Computed values

With r2SCAN on r2SCAN+rVV10 geometries, we obtain for a C atom (in a molecule with no bond to the surface; bonded to 3 H and C; one of 2 alike) of intact adsorbed iPrOH on α-quartz SiO2(0001) with a geminal silanol density of 9.7 nm⁻² (adsorbed at an areal density of 0.70/nm²) a ground-state q_Bader(C) of 0.05 e, a Bader charge on core-ionised C, counting the hole's positive charge of -1.09 e and a change in adsorbate Bader electron population from the ground state to the core-hole state (overestimates electron transfer) of 0.06.